Computed values

Formula & Symmetry & Method & Enthalpy of formation [eV per atom] \\
\hline
GeLi₂Pt & No. 216 & r2SCAN & -0.7 \\
Co₂Si₂Y & No. 139 & r2SCAN & -0.8 \\
PrOs4Si2 & Cmmm & r2SCAN & -0.5 \\
gallium orthovanadate (GaVO₄) & No. 12 & r²SCAN+U & -2.2 \\
Hg2ZnS3 & Imm2 & r²SCAN+rVV10 & -0.4 \\
NiPtS₂ & No. 53 & r2SCAN & -0.5 \\
FePtSb₂Te₂ & No. 4 & r2SCAN & -0.2 \\
MgRu₁₂Sc₈Sn₃ & No. 139 & r2SCAN & -0.5 \\